Simulation summary

crystal & system & functional & remark & net spin on all the Hf atoms [electrons] & net spin on all the O atoms [electrons] & net spin on all the W atoms [electrons] \\
\hline
ferroelectric orthorhombic HfO$_2$ & W at the Hf position, -3 charge state, S = 1/2, symmetry close to C1 & PBEsol on HSE06 geometries & the electron may be partly the host's own & 0.04 & 0.22 & 0.74 \\